[r2SCAN+rVV10] freestanding Hf0.5Zr0.5O2 membrane with (201) faces and 8 cation layers, derived from the antipolar orthorhombic Pbca polymorph, indexed on a 10.0 × 5.2 × 5.1 Å cell, Hf and Zr in alternate planes, with 6 H2O taken up on each face per 75 Å² cell (remark: not checked against measurements; some molecules are loosely bound and turn easily; sensitive to the arrangement of H): mean Bader charge of H2O bound to no cations (at the face with the higher vacuum level) = 0.00 e, average bond length of 1-fold cation-coordinated H2O at the termination with the higher vacuum level = 2.30 Å, average H2O Bader charge on the termination with the higher vacuum level (species bound to 1 cation) = 0.01 e